* ordered Al0.5In0.5N (#115): PBEsol Θ_D (elastic) 537.0 K
* La7Sc (#187): PET-OMat-S (machine-learned potential) Θ_D (elastic) 120.3 K
* In2SiGeO7 (Imma): SevenNet-0+D3(BJ) (machine-learned potential) Θ_D (elastic) 544.7 K
* CdSnMoO6 (P312): PBE Θ_D (elastic) 342.8 K
* Cd2MgO4Zn (#38): r2SCAN+rVV10 Θ_D (elastic) 268.9 K
* AsGaIn2Sb2 (#44): PBE (remark: doubtful) Θ_D (elastic) 218.1 K
* PdTi2Zn (#99): PBE Θ_D (elastic) 366.5 K
* MoOS8W2 (#65): PET-OMAD-S (machine-learned potential) Θ_D (elastic) 353.9 K
* MnNb2P2Ti (#31): MACE-MPA-0 (machine-learned potential) Θ_D (elastic) 495.7 K
* GeSi5 (#12): GFN1-xTB (tight binding) Θ_D (elastic) 485.0 K
* AlCdGaSe4 (#82): PET-OMAD-S+D3(BJ) (machine-learned potential) Θ_D (elastic) 233.6 K
* AlGaIn3N8ScY2 (#8): PET-OMAD-S (machine-learned potential) Θ_D (elastic) 534.8 K
* O3SZr2 (#31): SevenNet-l3i5 (machine-learned potential) Θ_D (elastic) 420.1 K
* Sn2ZrTiO6 (R3m): revPBE+U Θ_D (elastic) 305.7 K
* In4GaSb5 (Imm2): MACE-MPA-0 (machine-learned potential) Θ_D (elastic) 190.1 K
* Ga2SbP (P-4m2): PBEsol+D3 Θ_D (elastic) 319.1 K
* SSeSn (#74): PBE Θ_D (elastic) 235.4 K
* C6CrTa3V2 (#174): PET-OMat-S (machine-learned potential) Θ_D (elastic) 490.1 K
* ordered Zn0.5Cd0.5O (#123): r2SCAN Θ_D (elastic) 418.4 K
* CuAu-ordered GaAs0.5P0.5 (#115): GFN1-xTB (tight binding) Θ_D (elastic) 315.5 K
* ordered Sr0.25Ca0.75 (#221): SevenNet-l3i5 (machine-learned potential) Θ_D (elastic) 173.4 K
* AlGa3PSb3 (#6): PBEsol (remark: doubtful) Θ_D (elastic) 280.0 K
* GaLuIn2O6 (R3): MACE-MPA-0+D3(BJ) (machine-learned potential) Θ_D (elastic) 435.2 K
* C2Ru (#59): PBEsol Θ_D (elastic) 568.9 K